Calculated properties

We ran DFT-HSE06 on Ca₃PtPd₂Ni₆ in #12 and found that its near-Fermi-level density of states (DOS, window half-width ≈ 0.4 eV) is 0.304 states/eV per atom, its degree of spin polarisation around EF is -28.44 % and its largest local spin magnetic moment μ_spin is 0.702 μB.

When a gallium substitutional on mercury in Ag₂HgSiS₄ in #31 (1-in-4 replacement) is calculated with r²SCAN+rVV10+SOC (remark: doubtful: it includes the strain energy of another functional's geometry), the substitution energy is -0.2 eV.